Calculated properties

According to LAK on r2SCAN geometries, a Zn atom (bonded to 4 O at 1.92 to 2.05 Å) in amorphous indium gallium zinc oxide with an atomic ratio of In:Ga:Zn = 1:1:2 (pristine, quenched model 8) (remark: such values missed their lab check; a learned potential made the glass) has a C_Q (e²qQ/h) of ⁶⁷Zn of -24.2 MHz.
According to r2SCAN+rVV10, a Cl atom (bonded to W) of intact adsorbed WOCl4 on pristine TiN (100) facet (θ = 0.86 nm⁻²) has a bonded Cl–W distance of 2.35 angstrom and a vertical offset Δz from the highest non-H atom of the pre-adsorption surface of 4.5 angstrom.
At the r2SCAN on HSE06 geometries level, the Sc(Ti) defect in anatase TiO₂ [No. 141] (charge 0, spin 1/2, about C2v symmetry, nucleus: Sc with 6 O at 2.03 to 2.24 Å, part of the defect, 2.24 Å from the atom with the most spin) (remark: a lower, rearranged state exists) shows a net spin within the atom's Voronoi cell of -0.005 electrons.
According to rev-vdW-DF2, the sublimation HgI2(s) → HgI2(g) (layered structure, space group P42/nmc, 2 formula units per primitive cell) (remark: this method missed its lab check on differences between like compounds; the volume may be wrong, to judge by measurements; this functional's sublimation energies depend on the pseudopotentials) has a static sublimation energy without vibrational contributions of 89.5 kJ mol⁻¹ and a molar enthalpy of sublimation at T = 298 K of 85.8 kJ mol⁻¹.